Calculated properties

We ran SevenNet-0 (machine-learned potential) on SrIr2Ge2 (I4/mmm) and found that its V/N is 19.6 Å^3/atom. We ran r2SCAN meta-GGA on ordered CaSe0.75Te0.25 (I4/mmm) and found that its V/N is 27.8 Å^3/atom. We ran r2SCAN meta-GGA on Ga3AlN2Sb2 (Cmm2) (constrained to the Ga3AlN2As2 lattice) and found that its lowest ω_opt(Γ) (< 0 if imaginary) is 30.08 cm^-1. When NbVMo2 (Fm-3m) is calculated with DFT (PBEsol) (remark: without LO-TO splitting), the highest optical phonon frequency at Γ is 277 cm^-1.